When Na2Li2B2O5 (space group P1) is calculated with PBE, the ρ is 2.312 g/cm³, the nearest-neighbor distance averaged over all atoms is 1.649 angstrom, the unit cell dimension a is 6.095 angstrom, the unit cell dimension b is 6.422 angstrom, the c is 6.515 angstrom and the average bond length from Na to its 4 closest atoms is 2.378 angstrom.

We ran PBE+D3(BJ) on monoclinic ordered BeI<sub>1.5</sub>Br<sub>0.5</sub> (space group #8) and found that its ρ is 4.144 g/cm³, its nearest-neighbor distance averaged over all atoms is 2.302 angstrom, its unit cell dimension a is 12.61 angstrom, its unit cell dimension b is 5.840 angstrom, its c is 5.871 angstrom and its lattice parameter β (conventional cell) is 117.4 °.